According to HSE06 hybrid DFT, Ba3SrNi4O8 (space group Imm2) (-0.5% uniaxial strain along [001]) has a theoretical band gap of 3.0 eV.
According to MACE-MPA-0 (machine-learned potential), MnFe₄Pt₃Pd₄ (space group Pmmm) (remark: not the ground state) has a K_0 of 179 GPa.
According to PBEsol+DMFT, Ti₂Co₂Pd₂GaAl (space group P4̄m2) has a max. long-lived d moment (PM state) of 0.684 Bohr magnetons, a max. d-shell μ_inst of 1.587 Bohr magnetons and a quasiparticle mass renormalisation of 1.897.
According to vdW-DF2, CdHg₃S₄ (space group R3m) has a K_0 of 42 GPa.
At the DFT (PBEsol) level, BaYSb (space group I4/mmm) shows an average volume per atom of 34 Å3/atom.
At the PET-OMat-S (machine-learned potential) level, CoPd₂PtGe₈ (space group C2) shows an average volume per atom of 17 Å3/atom.
According to DFT (PBEsol), TiZnAl (space group P63/mmc) has a density of states within about 0.2 eV of the Fermi energy of 0.394 states/eV per atom, a Hill shear modulus of 88.58 GPa, a Hill Young's modulus E_H of 212.9 GPa, a C11 of 239.0 GPa, a C12 of 75.54 GPa and a C13 of 58.18 GPa.
At the r2SCAN meta-GGA level, Ga₄Al₄P₅As₃ (space group Pmm2) (at 2 GPa) shows a unit-cell parameter a of 3.891 Å, a unit cell dimension b of 7.783 Å, a unit-cell edge length c of 10.97 Å, a mass per unit volume of 3.830 g/cm3, a ⟨d_NN⟩ of 2.367 Å and a smallest first-neighbour distance of arsenic of 2.414 Å.
At the r2SCAN meta-GGA level, WPd3Cu2 (space group P4/mmm) (+2% biaxial strain in the (001) plane) shows a lattice strain Δd/d_0 of the (001) planes of -3.172 %.
According to DFT (PBEsol), HfPdMnGa (space group F4̄3m) has a lowest optical phonon frequency at Γ (imaginary shown as negative) of 164.4 cm^-1.
At the r2SCAN meta-GGA level, LaNiCd (space group P-62m) shows an average volume per atom of 22 Å3/atom.
At the HSE06 hybrid DFT level, Al₃SbO₇ (space group R3m) (on the lattice of Al3PO7) shows a theoretical lowest direct bandgap of 3.931 eV and a directionally averaged hole effective mass (harmonic mean) of 1.942 m_0.
According to HSE06 hybrid DFT, LaErCu₂Si₂ (space group P3̄m1) has a theoretical band gap of 0.0 eV.
According to AM05, MgZnMo₂As₄ (space group P3̄m1) has a ΔE_f of -0.2 eV per atom.
At the HSE06+D3 level, KSbI₄ (space group C2/m) (+1.5% biaxial strain in the (100) plane, other dimensions held) shows a theoretical band gap of 2.0 eV.
At the r2SCAN meta-GGA level, rutile-type RuO₂ shows a density of states within about 0.2 eV of the Fermi energy of 0.510 states/eV per atom, a Hill shear modulus of 103.8 GPa, a Hill Young's modulus E_H of 277.6 GPa, a C11 of 322.0 GPa, a C12 of 270.5 GPa and a C13 of 209.0 GPa.